Computed values

rutile TiO2, clean (110) surface, ordered monolayer of the alcohol C12H26O (R-OH → RO* + H*, R = dodecyl, H* on a surface anion), surface density 3.49 molecules per nm², 2 in each cell; rev-vdW-DF2 (remark: this kind of calculation missed its lab check; sensitive to the slab's thickness; protons moved, so the layer isn't quite the equation's product); monolayer thickness (from the uncoated surface's top atom to the molecules', not counting H) 10.1 Å